(1 1 0)-oriented Mg3ZrPt2 surface in #26, 11.2 Å slab by r2SCAN → work function 3.90 eV
(1 0 0)-oriented Ni7GaAs2 surface in #139, 3.6 Å slab by LDA (remark: doubtful: the cells may differ in a second way, such as a distortion that only some of them made, so their differences needn't come from the stated change) → work function 4.82 eV
(1 1 0)-oriented Y2PdGe surface in #38, 11.5 Å slab by r2SCAN+SOC → work function 3.73 eV
(11-20)-oriented Zr2Sn surface in #194, 10.0 Å slab by LDA → work function 4.45 eV
(1 1 0)-oriented HfTiTaPd surface in #99, 4.6 Å slab by r2SCAN → work function 3.95 eV
(1 1 0)-oriented Fe4PdNi5 surface in #47, 8.2 Å slab by HSE03 → work function 4.64 eV
(1 1 1)-oriented Ti6Al2C surface in #225, 14.1 Å slab by PBEsol → work function 4.36 eV
(1 1 0)-oriented RhCoAl2 surface in #225, 12.3 Å slab by HSE06 → work function 4.83 eV
Ti2Rh in I4/mmm, (110) surface, 6.4 Å film by vdW-DF-cx → work function 3.76 eV
(11-20)-oriented Zr2O surface in #164, 6.5 Å slab by HSE06 → work function 2.79 eV
(1 1 0)-oriented Ta4Mo5 surface in #139, 13.6 Å slab by MS0 → work function 4.60 eV
MgRhSb in F-43m, (110) surface, 8.7 Å film by r2SCAN → work function 4.15 eV
V3Mo3Al in P-1, (001) surface, 11.4 Å film by r2SCAN → work function 4.41 eV
(11-20)-oriented BaLa2Co surface in #164, 10.1 Å slab by r2SCAN+rVV10 → work function 2.67 eV
(1 0 0)-oriented PdCuIn4 surface in #97, 9.9 Å slab by PBEsol → work function 3.83 eV
tellurium (Te) in #221, (0 0 1) surface plane, 9.5 Å slab by MS2 → work function 4.50 eV [expt.: Te (amorphous): work function = 4.95 eV]
(1 0 0)-oriented Sr2NiO3Cl surface in #129, 3.8 Å slab by PBEsol → work function 4.95 eV
(1 1 0)-oriented Ta3Nb2W5 surface in #10, 9.5 Å slab by optPBE-vdW → work function 4.17 eV
(0 1 0)-oriented TaW3 surface in #71, 4.5 Å slab by PBEsol → work function 4.67 eV
(1 0 1)-oriented Lu2BiO2 surface in #139, 10.9 Å slab by r2SCAN+D3(BJ)-ATM (remark: doubtful) → work function 2.55 eV
(0 0 1)-oriented WSi2O6 surface in #15, 4.8 Å slab by PBEsol → work function 5.30 eV
FeCoSn4 in I422, (100) surface, 12.6 Å film by HSE06 (remark: doubtful) → work function 4.33 eV
(1 0 0)-oriented LaAu2GaSi surface in #129, 10.8 Å slab by HSE06 → work function 4.10 eV
Co2Pt, thin (110)-oriented layer, roughly 7 Å in thickness, corresponding to a {100} face of the cubic parent by BEEF-vdW → work function 5.25 eV